r2SCAN predicts that orthorhombic tungsten nitride WN in Pnma has a net magnetic moment of 0.0 μB/atom.

r²SCAN+rVV10 gives monoclinic nickel gallium telluride NiGaTe2 in C2/m a formation energy of -0.3 eV/atom.

r2SCAN predicts that orthorhombic bismuth indium osmium oxide Bi2InOsO7 in Amm2 has a bulk modulus of 147 GPa.

r²SCAN+U gives Cu5Co13O24 in C2 a bulk modulus of 212 GPa.

derived from G0W0@HSE06 gives rhombohedral mercury cadmium oxide HgCd2O3 in R-3m a widening of HSE06's gap by G0W0 of 0.41 eV.

r2SCAN gives orthorhombic barium aluminum germanide BaAl2Ge in Pnma a formation energy of -0.5 eV/atom.

PBEsol gives rhombohedral intermetallic YTaVFe3 in R3m a bulk modulus of 172 GPa.

Measurements on Ba3Sb2 (phase not stated) find a formation enthalpy of -733 kJ/mol. r²SCAN+rVV10 predicts that tetragonal barium antimonide Ba3Sb2 in I-42d has a formation energy of -1.3 eV/atom.

HSE06 predicts that monoclinic AlBO3 in Cc has a theoretical least direct gap of 8.34 eV.

r²SCAN+U+rVV10 predicts that orthorhombic bismuth cobalt oxide Bi2Co2O5 in Ima2 has a formation energy of -1.2 eV/atom.

r2SCAN gives monoclinic intermetallic NiCu6Sn in C2/m a density of 9.17 g/cm³, an energy above competing phases of 20 meV/atom, a cohesive energy of 3.94 eV/atom and a states at Fermi level of 0.35 per eV per atom.

r²SCAN+U gives rhombohedral zinc tin molybdenum oxide ZnSnMo2O6 in R3 a largest atomic moment of 1.78 μB, a magnetisation of 0.00 T and a lead of parallel spins over the best other order of -1 meV per magnetic atom.